DFT results

| Crystal | Space group | System | Method | Calculated electronic band gap [eV] |
|---|---|---|---|---|
| In2SeS | P2/m, no. 10 | - | r2SCAN+rVV10 | 0.95 |
| WZnAl2 | I-4m2 | - | SOGGA | 0.00 |
| CsK2Nb3O9 | P3m1, no. 156 | - | HSE06 | 3.95 |
| Cd2PbS2Te | I-4m2, no. 119 | on the lattice of Cd2HgS2Te | DD-PBE0 | 1.66 |
| BaPdSnSi2 | I4mm, no. 107 | +1.5% shear strain between [001] and [110] | OFR2 | 0.00 |
| Cd4S3Te | Cm | -1.5% uniaxial strain along [100] | PBEsol | 0.40 |
| Cs3K2AgSb2 | R-3m, no. 166 | -3% biaxial strain in the (0001) plane | HSE06 | 1.73 |
| Pb4SSeTe2 | P3m1, no. 156 | on the lattice of Hg4SSeTe2 | r2SCAN+SOC | 0.00 |
| LaAuSe2 | Pnnm, no. 58 | -4.5% biaxial strain in the (010) plane | HSE06 | 2.04 |
| VCu | P21/m, no. 11 | - | HSE06 | 0.00 |
| In3AlAs4 | P3m1, no. 156 | on the lattice of In3AlP4 | HSE06 | 1.46 |
| B2AsSb | R3m | -1.5% uniaxial strain along [1-100] | HSE06 | 1.05 |